Calculated properties

Compound, Space group, Theory, Result
Tl₅GaCl₈, "F-43m, cubic", r2SCAN+rVV10, m*_DOS (electrons) 4.4 m_e; effective density of states at the conduction band edge at 300 K 2.3e+20 cm⁻³; spacing of the two lowest CBs 0.34 eV; valence-band hole effective mass 3.4 m_e; hole DOS effective mass 8.3 m_e; effective density of states in the valence band at 300 K 6e+20 cm⁻³
Y₃Al₄Si₂, "P-62m, hexagonal", DFT-r2SCAN, bulk modulus B 87 GPa